Computed values

a free-standing (101) film of 8 cation layers cut from polar orthorhombic (Pca21) Hf0.5Zr0.5O2, polar axis c, Hf and Zr in alternate planes, at +3% biaxial strain, with 1 × (OH⁻ added on the positive face and H⁺ added on the negative face) per 39 Å² cell by r²SCAN+rVV10 (remark: not checked against measurements) => mean bond length in cation layer 7 (counted from the polarization's positive face) 2.153 Å, mean bond length in cation layer 8 (counted from the polarization's positive face) 2.069 Å
Si in place of one Al atom 4.7 Å below the Al-terminated θ-CuAl2(001) surface by RPBE on rescaled rev-vdW-DF2 geometries (remark: the same calculation in rev-vdW-DF2 missed its lab check on pure metals) => substitution energy (Si taken from solid Si, Al returned to solid Al) 0.54 eV
fluorinated wurtzite ZnO(10-10), with 11.9 F per nm², reaction Zn* + F* + Hdmae(g) → Zn(dmae)* + HF(g) (dmae = 2-dimethylaminoethoxide) at a top Zn atom (originally bonded to 4 F and 1 O), 1.34 nm² cell by ωB97M-V//r²SCAN+rVV10 (remark: not checked against measurements; the surface is metastable, as it has a lower form) => reaction energy of the ligand's uptake -1.03 eV
amorphous indium gallium zinc oxide with an atomic ratio of In:Ga:Zn = 1:1:4, O atom (bonded to 1 Ga and 3 Zn; 3.64 Å from the defect) at an O vacancy (charge +2; the missing O was bonded to 1 Ga and 3 Zn; nearest metals Zn at 2.2 Å, Zn at 2.4 Å, Ga at 2.4 Å, Zn at 2.6 Å and Ga at 3.1 Å) by LAK on r²SCAN geometries (remark: such values missed their lab check; a learned potential made the glass) => quadrupole coupling C_Q of ¹⁷O 1.54 MHz
amorphous HfO2 with 6.7 OH per nm², reaction [C4H10N]* + HfCl4 → Cl* + [C4H10N]HfCl3 at a full inhibitor layer of butylamine (bound by BuNH2 + OH* → C4H10N* + H2O; 4.2 per nm²), less one molecule per cell,, 1.19 nm² cell by optB88-vdW//r²SCAN+rVV10 (remark: not checked against measurements; one patch of a glass that a learned potential made) => reaction energy (from the separated reactants to the separated products) -0.11 eV
amorphous-phase InGaZnO₄, O atom (bonded to 1 In and 2 Ga; 2.80 Å from the defect) at an O vacancy (charge +2; the missing O was bonded to 1 In, 2 Ga and 1 Zn; nearest metals Ga at 2.3 Å, In at 2.4 Å, Ga at 2.5 Å, Ga at 2.8 Å and Zn at 2.9 Å) by r²SCAN (remark: not checked against measurements; a learned potential made the glass; without the cell's charged background, about 0.2 eV higher per unit of positive charge; with the core hole its sign may differ) => initial-state O 1s binding-energy shift (relative to its element's mean in the defect-free film) 0.60 eV, initial-state O 1s binding-energy shift (relative to the same atom without the defect) 0.37 eV
rutile TiO₂ supercell (16 formula units) containing 1 oxygen vacancy and 2 Al substituting for Ti, lowest arrangement found, (001) film at -2% biaxial strain, space group Fmm2 by r²SCAN+rVV10 (remark: not checked against measurements; the rutile cell can't hold a distortion that may lower it) => effective coordination number of Ti 5.6, largest displacement of Ti from its ideal site 0.41 Å, largest displacement of O from its ideal site 0.21 Å
gas-phase dissociative ionization e⁻ + CF3COMe → CF3C(O)CH2⁺ (rearranged) + H + 2 e⁻, parent molecule: 1,1,1-trifluoroacetone by B2GP-PLYP-D3(BJ)//ωB97X-D3(BJ) (remark: this method's mean absolute error is over its lab check's limit) => thermochemical threshold energy at 0 K 13.68 eV
CO2 adsorbed on N/Ti-terminated TiN(100) by rev-vdW-DF2 (remark: this method missed its lab check) => adsorption energy (negative if bound) -0.89 eV, formation energy (against H2O(g), CH4(g) and H2(g)) 1.10 eV
dehydrated a-SiO₂ (1.4 free OH nm⁻², strained and exposed Si), Ge2H6 adsorbed, 1.45 nm² cell by ωB97M-V//r²SCAN+rVV10 (remark: not checked against measurements; one patch of a glass that a learned potential made; the slab has a lower form) => molecular adsorption energy (negative if bound) -0.59 eV
pair of neutral Ti and Sr atoms in vacuum, lowest electronic state found, positive if the Sr end is positive by scalar-relativistic r²SCAN => dipole moment (0.25 Å apart) 0.60 D, dipole moment (0.3 Å apart) 1.78 D, dipole moment (0.35 Å apart) 0.24 D, dipole moment (0.4 Å apart) 2.60 D, dipole moment (0.45 Å apart) 2.41 D, dipole moment (0.5 Å apart) 2.22 D
dissociative electron ionisation of an isolated SbI₃ molecule giving neutral SbI₂, I⁺ and 2 outgoing electrons by CCSD(T)//ωB97X-D3(BJ) (remark: not checked against measurements) => thermochemical threshold energy at 0 K 12.23 eV
tetragonal TiBaO₃ [P4mm], S atom occupying an O lattice site (S_O), on the 1b site with 2 Ti neighbours at a mean 2.05 Å by r²SCAN (remark: the perfect host is probably unstable at 0 K) => unpaired electrons (charge +3) 1, unpaired electrons (charge +2) 0.0, unpaired electrons (charge 0) 0.0, local moment on the S atom (charge +3, in its PAW sphere) 0.32 μB
hexagonal La₂O₃, Ge atom occupying a La lattice site (Ge_La) by DD-RSH-CAM (remark: this method missed its lab check) => highest stable charge 1 e, lowest stable charge -1 e
MoOCl₄ + H₂O₂ → MoO(OOH)Cl₃ + HCl TS (protolysis, gas phase), singlet path by ωB97X-D3(BJ) => magnitude of the imaginary frequency 824 cm-1, total Hirshfeld charge on the first reactant's atoms 0.03 e
anatase TiO₂ [I4₁/amd], Ge atom occupying a Ti lattice site (Ge_Ti), charge 0 by r²SCAN (remark: such values missed their lab check) => initial-state O 1s binding-energy shift from the perfect crystal (mean over 6 atoms 1.9 Å from the defect's centre) -0.02 eV, initial-state O 1s binding-energy shift from the perfect crystal (one atom 3.9 Å from the defect's centre) -0.01 eV, initial-state O 1s binding-energy shift from the perfect crystal (mean over 4 atoms 4.2 Å from the defect's centre) 0.06 eV
gaseous SiF3(dmae), dmae: 2-dimethylaminoethoxo by PBE0-D3(BJ) => Si-F distance (centre to ligand) 1.601 Å, Si-O distance (centre to ligand) 1.640 Å, Si-N distance (centre to ligand) 2.206 Å, intrinsic atomic orbital charge on the central Si 1.95 e, Bader charge on the central Si 3.30 e
Al [Fm-3m], Sn on Al's site at the 1/2⟨110⟩ edge dislocation, Burgers vector 1/2⟨110⟩, line along ⟨112⟩, glide plane (111), one defect per 9.8 Å of line by GGA-PBEsol => distance from Sn to its nearest atom (in the bulk) 2.92 Å, Löwdin charge of Sn (in the bulk) 0.14 e
bare Mo(110), ordered monolayer of the carboxylic acid C19H38O2 (R-COOH → RCOO* + ½ H2, R = octadecyl), 4.09 molecules per nm², 2 per cell by r²SCAN+rVV10 on rev-vdW-DF2 geometries (remark: this kind of calculation missed its lab check; such changes were mostly too negative; a carboxylate has bent over, and binds through its carbon too) => change in work function on coating -0.95 eV
bare Ru(0001), reaction Ru(EtCp)2 → C14H17Ru* + H* (by C-H scission; Ru(EtCp)2 = bis(ethylcyclopentadienyl)ruthenium) at a full inhibitor layer of acetic acid (bound by AcOH → C2H3O2* + ½ H2; 7.6 per nm²), less one molecule per cell,, 1.57 nm² cell by r²SCAN+rVV10 (remark: not checked against measurements) => transition-state energy (relative to the separated reactants) 0.49 eV, activation barrier (from the adsorbed state) 1.14 eV, shift of the transition-state energy by the inhibitor (inhibited less uninhibited surface, each at its best site) 2.78 eV, reaction energy (from the separated reactants to the adsorbed products) -0.19 eV
activated complex of the bimolecular gas-phase abstraction in which RhCl(PF₃)₂ and CH₃ react to form Rh(PF₃)₂ and CH₃Cl, doublet path by ωB97X-D3(BJ) => Rh-Cl distance (breaking bond) 2.35 Å, Rh-Cl Mayer bond order (breaking bond) 0.55, C-Cl distance (forming bond) 2.08 Å, C-Cl Mayer bond order (forming bond) 0.60
neighbouring upper- and lower-sublayer Se vacancies in free-standing monolayer 1T-SnSe₂ by rev-vdW-DF2 (remark: depends on the cell's size; not checked against measurements) => binding energy (positive if they attract) (between neutral defects) 0.73 eV
wurtzite AlN co-doped with Zn (25% of cation sites) and W (8.33% of cation sites), stress-free, one quasi-random Al32Zn12W4N48 cell, lowest unconstrained path found for polarization reversal in 48 formula units by HSE06 on r²SCAN+rVV10 geometries => computed band gap (at the transition state) 1.16 eV
gaseous W(OOSi(OSiH3)3)Cl4 by ωB97M-V//ωB97X-D3(BJ) => ground-state spin multiplicity 2